DFT results

Task: estimate the DFT-HSE06 result for the Mn_Ga–V_Ga pair in wurtzite GaN (charge +2, spin 5/2, about Cs symmetry) (remark: a state with opposed spins is lower; the ground state is unsure).
Answer: N↑ − N↓ summed over all Ga atoms 0.07 electrons, N↑ − N↓ summed over all Mn atoms 2.21 electrons and N↑ − N↓ summed over all N atoms 2.72 electrons

Task: estimate the PBEsol on HSE06 geometries result for the point defect Rh_Ga in monoclinic Ga2O3 (charge +2, spin 1, on the Ga site with 6 O at a mean 2.00 Å, about Cs symmetry).
Answer: N↑ − N↓ summed over all Ga atoms 0.02 electrons, N↑ − N↓ summed over all O atoms 1.08 electrons and N↑ − N↓ summed over all Rh atoms 0.90 electrons